## La2FeZnO6 (No. 148)
MACE-MPA-0 (machine-learned potential) results
minimum optical phonon frequency ω_min at the Γ point (imaginary modes negative): 26.56 cm^-1

## gadolinium tantalate (No. 13), +2% equibiaxial strain in (001)
PBEsol results
minimum optical phonon frequency ω_min at the Γ point (imaginary modes negative): 94.80 cm^-1

## ordered Cd0.5Hg0.25Zn0.25S (No. 8)
r2SCAN results
minimum optical phonon frequency ω_min at the Γ point (imaginary modes negative): 27.72 cm^-1

## tellurium (No. 76)
r2SCAN+D3(BJ) results
minimum optical phonon frequency ω_min at the Γ point (imaginary modes negative): 38.31 cm^-1